Within PBEsol, the band of the symmetric Si-Cl stretch of Cl bonded to Si (one mode per cell) at the reacting site after the step O-SiMe3* + SiCl4 → O-SiCl3* + SiMe3Cl (earlier: SiMe3(NMe2) binds at O-H and loses NMe2 as HNMe2) on α-cristobalite SiO2(101) with 4.9 single silanols per nm² (1.6 nm² cell) (remark: the product may have lower forms) is found to have a mean bond length ⟨r⟩ of the stretching bonds of 2.032 Å. Within LAK on r2SCAN geometries, a Zn atom (neighbours O at 1.97, 2.03 and 2.14 Å; H at 1.55 Å; nearest metal Ga at 2.90 Å; 1.55 Å from the defect) at interstitial H (charge -1; as H on metal; nearest metals Zn at 1.6 Å, Zn at 2.2 Å, Zn at 2.4 Å, Zn at 2.8 Å and Ga at 2.8 Å) in amorphous Ga-Zn oxide (Ga:Zn = 1:1) (remark: such values missed their lab check; a learned potential made the glass; usually not the lowest form at this charge; includes a lasting rearrangement of the glass; the sign means little, as η is near 1) is found to have a nuclear quadrupole coupling constant C_Q of ⁶⁷Zn of -30.9 MHz and an EFG tensor asymmetry of 0.95. Within PBEsol on r2SCAN geometries, bismuth in place of an molybdenum atom in amorphous Mo2C (mean across local environments, one per site) (remark: not checked against measurements; a learned potential made the glass) is found to have an E_sub (vs. bulk Bi and bulk Mo) of 2.78 eV. The band of the symmetric Ru-O stretch of O bonded to C and three Ru (mixed with the motion of the slab's own bonds; skeletal bend at Ru bonded to O and 9 Ru; one mode per cell) at the reacting site before the step OMe* → H2C=O* + H* (earlier: OMe is adsorbed alone) on Ru(0001) with no preadsorbed species (1.0 nm² per periodic cell) was studied in rev-vdW-DF2 (remark: such values missed their lab check in r2SCAN+rVV10), where its harmonic frequency equals 328 cm-1. An O atom (bonded to 3 Ga; 2.86 Å from the defect) at an O vacancy with one H 3.0 Å away (charge -1; as H on metal; the missing O was bonded to 3 Ga; the metals nearest to the vacant site are Ga at 1.4 Å, Ga at 1.7 Å, Ga at 2.2 Å, Ga at 3.5 Å and Ga at 3.5 Å) in amorphous indium-gallium oxide (1:5 In:Ga) was studied in r2SCAN (remark: not checked against measurements; a learned potential made the glass; metals trap two of the electrons, and in HSE06 such forms are almost never as stable as charge +1; includes a lasting rearrangement of the glass; without the cell's charged background, about 0.2 eV higher per unit of positive charge; with the core hole its sign may differ), where its initial-state O 1s core-level binding energy shift relative to the O average in the defect-free film equals -0.44 eV and its O 1s binding energy shift in the initial-state approximation, relative to the same atom without the defect equals -0.17 eV. A surface Hf atom (bonded to 6 O, and to O of the adsorbate; 1.1 Å below the adsorbate-free surface's top heavy atom; one of 2 alike) beside intact adsorbed CO2 on hydroxylated m-HfO2(001) at a bridging OH coverage of 7.6 nm⁻² (surface concentration Γ = 0.95 nm⁻²) was studied in PBEsol ΔSCF on r2SCAN+rVV10 geometries (remark: its lab check passed, but had no case like this; a bond of the surface opens; less sure for a transition metal in a compound), where its Hf 4f7/2 core-level shift with respect to the substrate line equals 0.20 eV. orthorhombic antipolar Hf0.5Zr0.5O2 (space group No. 61, Pbca) containing germanium on 3.12% and titanium on 3.12% of its cation sites (fully relaxed, single Hf15Zr15GeTiO64 SQS) was studied in r2SCAN+rVV10, where its ECN of Ge equals 5.8, its mean bond length around Ge equals 1.952 Å, its ECN of Hf equals 6.8, its mean bond length around Hf equals 2.133 Å, its ECN of Zr equals 6.8 and its mean bond length around Zr equals 2.144 Å. Within optB88-vdW//rev-vdW-DF2, the reaction Ti(CH3)2Cp2* → Ti(CH3)2(Cp)* + (Cp)* on Si-terminated C49-TiSi2(021) (axes a < c < b) (remark: this method puts whole depositions too far uphill) is found to have a surface reaction energy ΔE, each adsorbate in its own cell of 0.08 eV.